1. Ni diffusion in bulk fcc Ag: r²SCAN (remark: this method missed its lab check) energy of the substitutional Ni above the most stable state of Ni there 0.00 eV, energy of the pair of substitutional Ni and a vacancy on Ag sites above the most stable state of Ni there 0.82 eV, energy of the Ni interstitial or interstitialcy above the most stable state of Ni there 2.02 eV
2. Ni grain-boundary diffusion in fcc Al along the Σ5 (210)[001] symmetric tilt boundary: GGA-PBEsol (remark: the same calculation in r2SCAN missed its lab check) energy of the substitutional Ni above the most stable state of Ni there 0.26 eV, energy of the pair of substitutional Ni and a vacancy on Al sites above the most stable state of Ni there 0.53 eV, energy of the Ni interstitial or interstitialcy above the most stable state of Ni there 0.00 eV